First-principles data

[r2SCAN meta-GGA] Ga3AlP4 (P-43m), Ta on Al's site, an ordered alloy: tantalum Bader net charge at a total defect charge of +2 = 1.75 e, tantalum Bader net charge at a total defect charge of +1 = 1.61 e, tantalum Bader net charge at a total defect charge of 0 = 1.43 e
[r2SCAN+rVV10] MgZnSe2 (P-4m2), interstitial Ta, an ordered alloy: tantalum Bader net charge at a total defect charge of +4 = 1.53 e, tantalum Bader net charge at a total defect charge of +3 = 1.43 e, tantalum Bader net charge at a total defect charge of +2 = 1.13 e, tantalum Bader net charge at a total defect charge of +1 = 1.10 e, tantalum Bader net charge at a total defect charge of 0 = 1.18 e
[r2SCAN+rVV10] Al₂AsSb (No. 115), Ta in an interstitial position (Taᵢ), an ordered alloy: tantalum Bader net charge at a total defect charge of +2 = 0.64 e, tantalum Bader net charge at a total defect charge of +1 = 0.29 e, tantalum Bader net charge at a total defect charge of 0 = 0.07 e
[r2SCAN+rVV10] orthorhombic Sb2Se3 (Pnma), Ta on Sb's site, on the 4c site with 5 Se neighbours at a mean 2.84 Å (remark: this charge state isn't settled): tantalum Bader net charge at a total defect charge of +2 = 1.85 e, tantalum Bader net charge at a total defect charge of +1 = 1.82 e, tantalum Bader net charge at a total defect charge of -2 = 1.81 e